Calculated properties

Q: What does LDA give for the (001) surface of Ca3Ag2F8 in No. 10 (9.6 Å thick)?
A: The conduction band minimum below the vacuum level is 4.2 eV.

Task: estimate the N12-SX result for the (010) surface of Rb2TiBr4I2 in No. 12 (3.7 Å thick).
Answer: conduction band minimum below the vacuum level 4.0 eV

Q: What does HSE06 give for the (010) surface of InGa3AlP5 in No. 8 (5.9 Å thick)?
A: The conduction band minimum below the vacuum level is 4.7 eV.

Task: estimate the HISS result for the (100) surface of HfAsP in No. 129 (3.6 Å thick).
Answer: conduction band minimum below the vacuum level 4.5 eV

Task: estimate the PBEsol result for the (010) surface of Mg2Zn2S3Te in No. 8 (10.0 Å thick).
Answer: conduction band minimum below the vacuum level 3.4 eV

Task: estimate the r2SCAN+rVV10 result for the (010) surface of IrIn2BiO8 in No. 65 (3.5 Å thick) (remark: not the ground state).
Answer: conduction band minimum below the vacuum level 5.5 eV

Q: What does r2SCAN+D3(BJ) give for a two-dimensional crystal of HfSeTe in No. 11 (1-layer)?
A: The conduction band minimum below the vacuum level is 4.8 eV.

Task: estimate the r2SCAN result for the (11-20) surface of Y2SSeH2 in No. 164 (9.4 Å thick).
Answer: conduction band minimum below the vacuum level 2.7 eV

Q: What does PBEsol give for the (11-20) surface of RbBS2 in No. 167 (7.9 Å thick)?
A: The conduction band minimum below the vacuum level is 1.4 eV.

Q: What does LDA give for a two-dimensional crystal of ordered GaTe0.5Se0.5 in No. 186 (1-layer) (remark: doubtful)?
A: The conduction band minimum below the vacuum level is 4.6 eV.

Task: estimate the HSE06+D3 result for a two-dimensional crystal of Sb2Te3 in No. 164 (3 monolayers).
Answer: conduction band minimum below the vacuum level 4.2 eV

Task: estimate the r2SCAN+D3(BJ)-ATM result for a neutral vacant Hf site in a sheet of Hf2SnS6 (36-atom simulation cell).
Answer: conduction band minimum below the vacuum level 5.6 eV

Task: estimate the optPBE-vdW result for the (110) surface of BiF3 in No. 63 (13.7 Å thick).
Answer: conduction band minimum below the vacuum level 2.9 eV

Task: estimate the optB88-vdW result for a sheet of ZrSn4S2Se8 in Cm (1 layer).
Answer: conduction band minimum below the vacuum level 5.8 eV

Q: What does r2SCAN give for the (100) surface of Rb2PtAs2 in No. 63 (13.2 Å thick)?
A: The conduction band minimum below the vacuum level is 1.8 eV.

Task: estimate the PBEsol result for the (11-20) surface of TlO3Cl in No. 160 (8.9 Å thick).
Answer: conduction band minimum below the vacuum level 2.6 eV

Task: estimate the PBEsol result for the (010) surface of LiFeAl2O6 in No. 12 (8.4 Å thick) (remark: not the ground state).
Answer: conduction band minimum below the vacuum level 5.8 eV

Q: What does HSE06 give for a neutral vacant Ca site in a sheet of Sr2CaI6 (45-atom simulation cell)?
A: The conduction band minimum below the vacuum level is 5.6 eV.

Q: What does HISS give for a sheet of SrPb2O2Cl2 in C2/m (1 layer)?
A: The conduction band minimum below the vacuum level is 2.7 eV.

Task: estimate the LDA result for neutral vanadium on the Br site (next to 3 V) in a sheet of V2CdBr6 (27-atom simulation cell) (remark: not the ground state; doubtful).
Answer: conduction band minimum below the vacuum level 4.3 eV

Task: estimate the GAM result for the (001) surface of CaMgF4 in C2/c (7.8 Å film).
Answer: conduction band minimum below the vacuum level 1.4 eV

Q: What does r2SCAN give for the (11-20) surface of SrCaNF in R3m (9.0 Å film)?
A: The conduction band minimum below the vacuum level is 1.7 eV.

Task: estimate the r2SCAN-L result for the (110) surface of Cs2RbAsF6 in Fm-3m (10.0 Å film).
Answer: conduction band minimum below the vacuum level 1.2 eV

Task: estimate the HSE12+SOC result for the (100) surface of BiCoO3 in No. 62 (10.9 Å thick).
Answer: conduction band minimum below the vacuum level 3.7 eV